compound; case; functional; remark; result
second transition state in the aqueous oxidation of the Si-H bond of SiH-H on an edge of a ten-atom cage cut from silicon and capped with H, as on a (100) face (a cluster model of silicon) by H2O2 with F⁻; "3 further explicit waters, etchant at 1 mol/L, its parts already together, multistep oxidation; at this point: H-O forms, Si-H breaks, O-O breaks and H transfer"; B3LYP-D4/C-PCM; -; "Si-H distance (bond to the leaving group) 1.563 Å; magnitude of the imaginary frequency 681 cm-1"
reactant complex of the gas-phase reaction MoH2Cp2 + Si(OH)3(Si(OH)3) → MoH(Si(OH)3)Cp2 + SiH(OH)3; "singlet; second reactant: a molecular model of an oxygen vacancy, which is an Si-Si bond; surface modeled: silica"; ωB97X-D3(BJ); -; "Si-H distance (bond that the reaction forms) 2.87 Å; Si-H Mayer bond order (bond that the reaction forms) 0.02"
intermediate in the aqueous oxidation of the Si-H bond of Si(SiH3)F2-H (a cluster model of silicon) by H2O2 with F⁻; "3 further explicit waters, etchant at 1 mol/L, its parts already together, multistep oxidation; at this point: adduct"; B3LYP-D4/C-PCM; -; "Si-H distance (bond to the leaving group) 1.490 Å; Si-O distance (new bond) 1.820 Å; angle between the new bond and the bond to the leaving group 83 degrees"
gas-phase oxidative addition Rh(EtCp) + SiHCl3 → RhH(SiCl3)(EtCp); -; ωB97X-D3(BJ); an atom bridges the metal and another atom in the product; "Si-H distance (broken bond, in the product) 2.26 Å; Si-H Mayer bond order (broken bond, in the product) 0.17; Rh-Si distance (new bond in the product) 2.18 Å; Rh-Si Mayer bond order (new bond in the product) 0.98; Rh-H distance (new bond in the product) 1.57 Å; Rh-H Mayer bond order (new bond in the product) 0.77"
intermediate complex in the gas-phase oxidative addition reaction of Pt(CH3)2 with SiHCl3 yielding PtH(SiCl3)(CH3)2; S = 0, new bonds formed and old bonds not yet broken; ωB97X-D3(BJ); -; "Si-H distance (bond that the reaction breaks) 1.64 Å; Si-H Mayer bond order (bond that the reaction breaks) 0.56; Pt-Si distance (bond that the reaction forms) 2.27 Å; Pt-Si Mayer bond order (bond that the reaction forms) 0.78; Pt-H distance (bond that the reaction forms) 1.74 Å; Pt-H Mayer bond order (bond that the reaction forms) 0.37"
gas-phase proton-transfer reaction SiH2ClN(CH3)2 + HCl → SiHCl2N(CH3)2 + H2; -; ωB97X-D3(BJ); -; "Si-H distance (reacting bond in the first reactant) 1.48 Å; Si-H Mayer bond order (reacting bond in the first reactant) 0.95; Hirshfeld charge on the Si in the first reactant 0.36 e; H-Cl distance (reacting bond in the second reactant) 1.28 Å; H-Cl Mayer bond order (reacting bond in the second reactant) 0.99"
second transition state in the aqueous oxidation of the Si-H bond of SiH(SiH3)2-H (a cluster model of silicon) by H2O2; "1 further explicit water, etchant at 1 mol/L, multistep oxidation; at this point: H-O forms, Si-H breaks and O-O breaks"; B3LYP-D4/C-PCM; -; "Si-H distance (bond to the leaving group) 1.538 Å; magnitude of the imaginary frequency 478 cm-1"
second transition state in the aqueous cleavage of the Si-H bond of Si(SiH3)3-H (a cluster model of silicon) by F⁻; "1 further explicit water, etchant at 1 mol/L, associative path; at this point: Si-H breaks and H transfer"; B3LYP-D4/C-PCM; -; "Si-H distance (bond to the leaving group) 2.480 Å; magnitude of the imaginary frequency 1678 cm-1"
gas-phase ligand exchange SiH2Br2 + SiH4 → 2 SiH3Br; -; ωB97X-D3(BJ); -; "Si-H distance (new bond in the product) 1.48 Å; Si-H Mayer bond order (new bond in the product) 0.95; Si-Br distance (new bond in the product) 2.21 Å; Si-Br Mayer bond order (new bond in the product) 1.13; Hirshfeld charge on the Si in the product 0.31 e"
second transition state in the aqueous oxidation of the Si-H bond of SiF3-H by H2SO5; "3 further explicit waters, etchant at 1 mol/L, its parts already together, multistep oxidation; at this point: H-O forms, Si-H breaks, O-O breaks and H transfer"; B3LYP-D4/C-PCM; -; "Si-H distance (bond to the leaving group) 1.555 Å; magnitude of the imaginary frequency 587 cm-1"